DFT results

We ran r²SCAN+rVV10 on BaGdAgSe3 (Cmcm) and found that its hole effective mass along the a axis is 0.44 m₀, its hole effective mass along the c axis is 0.95 m₀ and its hole mass along the b-axis is 1.1 m₀.
When RaLuFe4O7 (P1) is calculated with r²SCAN+U, the mh at 16° to [100] is 16 m₀, the mh* (20° from c*) is 35 m₀ and the effective hole mass at 21 degrees from the direction perpendicular to the a–c plane is 38 m₀.
We ran r²SCAN+U+rVV10 on Rb2KCrI6 (No. 148) and found that its hole eff. mass (ab plane) is 4.8 m₀ and its hole effective mass along the c axis is 1.5 m₀.
We ran r2SCAN on SrMgZnF6 (No. 163) and found that its hole eff. mass (ab plane) is 16 m₀ and its hole effective mass along the c axis is 22 m₀.
We ran r²SCAN+U on Sr4CoNbO8 (No. 65) and found that its hole effective mass along the a axis is 0.99 m₀, its hole mass along the b-axis is 1.9 m₀ and its hole effective mass along the c axis is 21 m₀.
When KSbTeSe (P3m1) is calculated with r²SCAN+rVV10, the hole eff. mass (ab plane) is 0.65 m₀ and the hole effective mass along the c axis is 2.4 m₀.
When C20H32Ag2N6O6P2 (P-1) is calculated with r²SCAN+rVV10, the mh at 6° to [100] is 0.89 m₀, the m*h (14° off [111]) is 9.5 m₀ and the m*h (12° off [01−1]) is 41 m₀.
We ran r2SCAN on RbNaAuH3 (No. 194) and found that its hole eff. mass (ab plane) is 0.81 m₀ and its hole effective mass along the c axis is 1.9 m₀.
We ran r²SCAN+rVV10 on C18H13BF2N2O3 (P-1) and found that its m*h (16° off [101]) is 3.4 m₀ and its m*h (24° off [1−10]) is 14 m₀.
When BaLaFeNbO6 (No. 82) is calculated with r²SCAN+U, the hole eff. mass (ab plane) is 4.8 m₀.
We ran r2SCAN on NaEu(SO4)2 (No. 11) and found that its mh at 3° to [100] is 3.1 m₀ and its mh* (3° from c*) is 14 m₀.
When RbTlGeOSeS (No. 12) is calculated with r²SCAN+rVV10, the hole mass along the b-axis is 0.22 m₀, the mh at 8° to [100] is 8.9 m₀ and the mh* (8° from c*) is 16 m₀.
We ran r²SCAN+rVV10 on ZnBr2 (I41/acd) and found that its hole eff. mass (ab plane) is 3.5 m₀ and its hole effective mass along the c axis is 2.4 m₀.
We ran r2SCAN on SrHfO3 (P4mm) and found that its hole eff. mass (ab plane) is 2.1 m₀ and its hole effective mass along the c axis is 1.9 m₀.
When Tl2PuSbSe4 (No. 10) is calculated with r²SCAN+rVV10, the m*h (17° off [10−1]) is 4.3 m₀, the hole mass along the b-axis is 16 m₀ and the m*h (12° off [101]) is 20 m₀.
When CsNCl (P21/c) is calculated with r²SCAN+rVV10, the hole mass along the b-axis is 1.6 m₀ and the hole effective mass along the c axis is 1.6 m₀.